DFT results

r2SCAN-D4//ωB97X-D3(BJ) gives gaseous WCp(CO)2 (name: dicarbonyl(cyclopentadienyl)tungsten) (remark: not checked against measurements; a ground state's spin is unsure) a vertical IE of 7.25 eV, an adiabatic IE of 6.96 eV, an electron affinity (vertical) of 1.57 eV, an adiabatic electron affinity (AEA) of 1.81 eV and an anion vertical electron detachment energy (VEDE) of 1.91 eV.
rev-vdW-DF2//r2SCAN+rVV10 predicts that a neutral P atom on Si's site in H-covered Si(001)-2×1, strained by +1.5% in its plane (2.44 nm² cell) (remark: r2SCAN+rVV10 missed its lab check) has a surface-layer segregation energy, referenced to the ninth layer, negative if favourable of 0.06 eV, a segregation energy from the ninth to the second atomic layer, negative if favourable of -0.09 eV, an E_seg(9→3), inter-row site, negative = favourable of 0.21 eV, a ΔE(9→3) under a dimer row, negative when favorable of -0.23 eV, a layer-9-to-layer-4 segregation energy, inter-row position, negative values favour segregation of 0.13 eV and a segregation energy from layer 9 to layer 4 (beneath a dimer row), negative if favorable of -0.14 eV.
r2SCAN+rVV10 predicts that an isolated W adatom on O-terminated TiN(111) (a full O monolayer in place of the next N layer) (remark: this method missed its lab check on barriers; an idealized termination) has a minimum activation energy for surface diffusion by hopping of 1.340 eV.
ωB97M-V/SMD//B3LYP-D4 with no outer waters predicts that aqueous-phase [Sn(HPO₄)(H₂O)₃] (distorted seesaw, singlet, ligand bound by 1 phosphoryl O, protonated at phosphoryl O; ligand, in any protonation state: phosphate) has a Wiberg bond order from Sn to the ligand's phosphoryl O of 0.53, a lowest Sn–OH2 Wiberg bond index of 0.23 and a max. WBI(Sn–OH2) of 0.36.
r2SCAN+rVV10 predicts that atomic F on the AlN(0001) surface with its top Al atoms 75% NH₂-capped and 25% NH₃-capped (adsorbate surface density 1.00 × 10¹⁸ m⁻²) (remark: the slab has an unscreened polarization field) has an energy cost of deforming the surface to its adsorbed geometry of 1.42 eV, an adsorbate-slab interaction energy, excluding deformation energies of -3.78 eV, an E_ads,nl (nonlocal dispersion part of the adsorption energy) of -0.05 eV, a zero-point vibrational energy difference upon adsorption of 0.04 eV and a largest harmonic wavenumber of the adsorbed species of 315 cm-1.
transition-state theory on optB88-vdW//r2SCAN+rVV10 predicts that the reaction O-H* + MoO2Cl2 → O-MoO2Cl* + HCl at a full inhibitor layer of pyrrole (bound by pyrrole + OH* → C4H4N* + H2O; 2.7 per nm²), less one molecule per cell, on non-crystalline Al₂O₃ with 7.2 surface OH groups per square nanometer (10 Pa gas pressure, 1.11 nm² cell) (remark: not checked against measurements; no saddle was found; one patch of a glass that a learned potential made; the products lie above the transition state; the slab has a lower form; with estimated vibrations) has a log10 of the site-normalized net reaction rate in s⁻¹ at 250 °C, with competing channels neglected of 3.9, a log10 of the site-normalized net reaction rate in s⁻¹ at 400 °C, with competing channels neglected of 3.6 and a log10 of the site-normalized net reaction rate in s⁻¹ at 550 °C, with competing channels neglected of 3.2.
DFT-PBEsol predicts that the molybdenum impurity atom on the (111) facet of Cu [Fm3̄m, no. 225] (hcp-site adsorption of Mo on the 12.4 Å wide terraces of unreconstructed (557), A steps ({100} microfacets), 1 adatom per 7.6 Å of step) has a perpendicular distance d_⊥ above the bulk-terminated terrace of 1.94 angstrom and a minimum Mo-Cu distance of 2.50 angstrom.
HISS predicts that an As dangling bond (backed by two Ga and one As) near the interface of Al2O3 on As-terminated GaAs(001) (1.6 Å into the GaAs from interface 2, the lower As-terminated (001) face of GaAs against Al2O3, total charge 0, reaction: As• + H2 → As-H + H) (remark: one path at one site in one model; the bonds that change differ from those named; the released atom ends up bonded, not free; not checked against measurements) has an energy of the transition state relative to the neutral passivated site alone and a free H atom of -1.71 eV and an energy of the final state relative to the neutral passivated site alone and a free H atom of -2.21 eV.
DFT-r2SCAN predicts that an In atom (bonded to 6 O; 3.93 Å from the defect) at an O vacancy (charge +2; the missing O was bonded to 2 In and 2 Ga; nearest metals Ga at 2.2 Å, In at 2.6 Å, In at 2.7 Å, Ga at 2.7 Å and Ga at 3.4 Å) in In-Ga-O in the amorphous phase (In:Ga at. ratio 2:1) (remark: such values missed their lab check, which had only other elements; a learned potential made the glass) has a C_Q (e²qQ/h) of ¹¹⁵In of 194 MHz and an asymmetry η_Q of the quadrupole coupling tensor of 0.78.
detailed balance with unit sticking on r2SCAN+rVV10//rev-vdW-DF2 predicts that CHCF adsorbed on Ir(111) (remark: the same calculation in rev-vdW-DF2 missed its lab check on binding energies) has a log10 of the desorption rate constant in s⁻¹ at 200 °C of -25.8, a log10 of the desorption rate constant in s⁻¹ at 300 °C of -18.3 and a log10 of the desorption rate constant in s⁻¹ at 400 °C of -13.0.
ωB97M-V//r2SCAN+rVV10 predicts that atomic N adsorbed on α-quartz SiO2(0001) with 9.7 geminal silanols per nm² (coverage 0.70 per nm², reacted: NOH (with OH from the surface, on Si)) (remark: the same calculation in r2SCAN+rVV10 missed its lab check; other products may be lower) has a reactive adsorption energy E_ads vs. gas-phase adsorbate (more negative = stronger binding) of -0.80 eV.
r2SCAN+rVV10 predicts that t-phase Hf₀.₅Zr₀.₅O₂ (space group P42/nmc) with 6.25 cation% Ti (film constrained in plane to the (111) net of the polar phase, biaxially strained by -2%, own lowest-energy orientation, alloy modeled by one Hf₁₅Zr₁₅Ti₂O₆₄ SQS) (remark: the tetragonal cell is distorted, and is tetragonal only on average) has a Ti effective coordination number of 4.2, a mean bond distance of Ti to its bonded neighbours of 1.884 angstrom, a Hf effective coordination number of 6.4, a mean bond distance of Hf to its bonded neighbours of 2.116 angstrom, a Zr effective coordination number of 6.6 and a mean bond distance of Zr to its bonded neighbours of 2.139 angstrom.